Calculations on the C_N–C_Si pair in β-Si₃N₄ (charge +2, spin 1/2, on the N site with 3 Si at a mean 1.73 Å, about Cs symmetry, nucleus: N with 3 Si at 1.73 to 1.76 Å, 3.04 Å from the atom with the most spin, mean of 2 alike) with HSE yield a smallest-magnitude principal value of the ¹⁴N hyperfine tensor of 1.77 MHz, an intermediate-magnitude principal value of the ¹⁴N hyperfine tensor of 1.78 MHz, an A(¹⁴N) principal value (largest in magnitude) of 5.25 MHz and a core contribution to A_iso(¹⁴N) of -0.97 MHz.